compound; space group; system; observed; method; remark; result
Cd4S3Se; Pmn21; -; -; HSE06; -; calculated minimum direct band gap 1.995 eV
mercury zinc telluride HgZnTe2; I-42d; (110) surface plane, 11.1 Å thick layer; -; HSE06; -; calculated minimum direct band gap 1.690 eV
silver cadmium indium sulfide AgCdInS3; Cm; (010) surface plane, 8.1 Å thick layer; -; EV93; -; calculated minimum direct band gap 1.671 eV
Ba2OP2Sr2; I4/mmm; (100) surface plane, 12.1 Å thick layer; -; HSE06; -; calculated minimum direct band gap 0.382 eV
KScSeTe; R3m; -; -; HSE03; -; "calculated minimum direct band gap 2.195 eV; directionally averaged hole effective mass (harmonic mean) 0.347 m_e"
S3TeZn4; R3m; (11-20) surface plane, 7.8 Å thick layer; -; HSE12s+SOC; -; calculated minimum direct band gap 2.752 eV
cesium potassium gold arsenide Cs3K2AuAs2; -; (11-20) surface slab, around 9 Å in thickness, indices relative to the ordered structure's axes, outermost Au exchanged for In; -; HISS+SOC; doubtful: the gap is so narrow that the bands may be crossed or inverted; calculated minimum direct band gap 0.108 eV
tantalum molybdenum silicide Ta2MoSi2; P4/mbm; (100) surface plane, 6.5 Å thick layer; -; HSE03; -; calculated minimum direct band gap 0.383 eV
AlAs2B2P; Imm2; (100) surface plane, 8.8 Å thick layer; -; SCAN; -; calculated minimum direct band gap 1.005 eV
barium tin telluride BaSn2Te3; P-3m1; -; -; optB88-vdW; -; calculated minimum direct band gap 0.797 eV
zinc oxide (ZnO); Pbca; -; ZnO (wurtzite, P63mc): band gap 3.2 eV; HSE06; -; calculated minimum direct band gap 2.533 eV
I2PdSe; P-1; -; -; HSE06; -; calculated minimum direct band gap 0.987 eV
ZnAl4As4Se; R3m; -; -; sX-LDA; -; "calculated minimum direct band gap 2.111 eV; directionally averaged hole effective mass (harmonic mean) 0.315 m_e"
lanthanum(III) selenide (La2Se3); P2_1/m; (010) surface plane, 10.6 Å thick layer; bulk La2Se3 (I-43d): band gap 2.3 eV; HSE06; -; calculated minimum direct band gap 2.093 eV
strontium bismuth oxide SrBi2O4; R-3m; two-dimensional crystal, 2-layer stack; -; MS0; -; calculated minimum direct band gap 3.102 eV
Si2GeN4; P21/m; (010) surface, 5.9 Å film; -; r2SCAN; -; calculated minimum direct band gap 1.987 eV
BaCdOS; P6_3mc; (11-20) surface plane, 4.2 Å thick layer; -; HSE06; -; calculated minimum direct band gap 3.413 eV
CuBiO3; -; (001) film, about 13 Å thick (on the ordered crystal's own axes), with P for the outermost Bi; -; HSE06; -; calculated minimum direct band gap 1.070 eV
lithium niobite (LiNbO2); R3m; (11-20) surface plane, 5.8 Å thick layer; -; HISS+SOC; -; calculated minimum direct band gap 0.964 eV
Ag2SiTe3; P2_1/c; (010) surface plane, 10.9 Å thick layer; -; HSE06; -; calculated minimum direct band gap 1.513 eV
Ag2As2Si; I-42d; (110) surface plane, 7.2 Å thick layer; -; PBEsol; -; calculated minimum direct band gap 0.961 eV
sodium magnesium aluminum sulfide NaMg2AlS4; I-42m; -; -; HISS; -; calculated minimum direct band gap 5.104 eV
YTeBr; Pmmn; -; -; HSE03; -; calculated minimum direct band gap 1.996 eV
Ge3O8Zn2; -; (100) surface slab, around 10 Å in thickness, indices relative to the ordered structure's axes, outermost Zn exchanged for Cd; -; HSE06; -; calculated minimum direct band gap 3.443 eV